Computed values

Crystal & Space group & Case & Theory & Remark & Result & expt. \\
\hline
cubic LaFeO3 & Pm-3m, cubic & under 2 GPa pressure & PBE & - & calculated bandgap 0.00 eV & - \\
InGaSSe & - & sheet, -1% biaxial strain in its plane & PBE0@PBE & - & EA 3.53 eV & - \\
ScBN2 & P3m1 & - & HSE06 & - & calculated direct band gap 3.184 eV & - \\
PtS & P4_2/mmc, tetragonal & biaxially strained by +1.5% in the (100) plane, cell otherwise fixed & PET-OMAD-S (machine-learned potential) & without LO-TO splitting & highest-frequency Γ mode without LO–TO splitting 437 cm^-1 & - \\
Sn2Si3CGe4 & R3m, rhombohedral & (0001) biaxial strain, ε = -1.5% & PBEsol & - & mean density of states in a window of roughly ±0.2 eV centred on EF 0.111 states/eV per atom; ΔE vs. the undeformed cell 4.927 meV per atom; mean in-plane normal stress in the tension-positive convention -2.480 GPa & - \\
AlB2P2Sb & P3m1 & - & PBEsol & - & formation energy from the elements 0.01 eV atom⁻¹ & - \\
TiAlI6 & R3, rhombohedral & - & rVV10 & - & density 4.851 g cm⁻³; mean nearest-neighbour (NN) spacing 2.808 Å; lattice parameter a 7.062 Å; lattice constant c 19.89 Å; average distance from the Al site to its 6 nearest neighbors 2.807 Å & - \\
niningerite (MgS) & - & (001) biaxial strain, ε = +1% & LDA & - & hole effective mass mh* harmonically averaged over directions 0.481 m₀; ΔE vs. the undeformed cell 1.864 meV per atom; mean in-plane normal stress in the tension-positive convention 1.741 GPa & - \\
HfGeN2 & C2/m, monoclinic & - & PET-OMat-S (machine-learned potential) & - & mean atomic volume 12.9 Å³ per atom & - \\
ordered Sn0.3Si0.2Ge0.5 & R3m, rhombohedral & -0.8% [0001] uniaxial strain & GFN1-xTB (tight binding) & - & ΔE vs. the undeformed cell 0.477 meV per atom; uniaxial stress σ (positive in tension) -0.760 GPa & - \\
rutile TiO2 & - & +4.5% shear deformation between [100] and [001] & GW (G₀W₀@PBE) & - & calculated direct band gap 3.101 eV & unstrained TiO2 (rutile, P42/mnm): smallest direct gap 3.2 eV \\
InScSTe2 & - & isolated sheet & LDA & - & calculated direct band gap 1.142 eV & - \\
ordered Sn0.5Si0.5O2 & P2_1, monoclinic & - & MACE-MPA-0+D3(BJ) (machine-learned potential) & - & mean atomic volume 14.8 Å³ per atom & - \\
GeVCSn & P-4m2 & - & PBEsol & - & calculated bandgap 0.00 eV & - \\
VSnS4 & - & isolated sheet, in the unit cell of NbSnS4 & PBEsol & - & mean nearest-neighbour (NN) spacing 2.412 Å; height difference Δz between the highest and lowest atoms 2.770 Å; average distance from the V site to its 6 nearest neighbors 2.388 Å & - \\
SnSe & P4_2/mmc, tetragonal & - & r2SCAN & - & mean density of states in a window of roughly ±0.2 eV centred on EF 0.571 states/eV per atom; mean magnitude of the group velocity on the Fermi surface 5.488 10⁵ m/s; Voigt–Reuss–Hill shear modulus 7.00 GPa; E_Hill 19.67 GPa; single-crystal elastic constant C11 38.76 GPa; single-crystal elastic constant C12 17.91 GPa & SnSe (α, Pnma): shear modulus 16 GPa, Young's modulus 39 GPa \\